When Mn2Ti Laves phase is calculated with r2SCAN meta-GGA, the reflectance (450 nm) is 53 %, the reflectance (550 nm) is 55 %, the reflectance (633 nm) is 57 % and the reflectance (650 nm) is 57 %.
We ran r2SCAN meta-GGA on Nb2Li8O9 (P-1, no. 2) and found that its mean Bader basin volume (Li) is 3.0 Å³, its mean Bader basin volume (Nb) is 8.9 Å³ and its mean Bader basin volume (O) is 15.2 Å³.
We ran r2SCAN meta-GGA on MgFeCoP2 (I-4m2) and found that its mean Bader charge (Mg) is 1.67 e, its mean Bader charge (Fe) is 0.05 e, its mean Bader charge (Co) is -0.12 e and its mean Bader charge (P) is -0.80 e.
We ran r2SCAN meta-GGA on KSrBP2O8 (Cc) and found that its mean electron mass is 0.55 electron masses.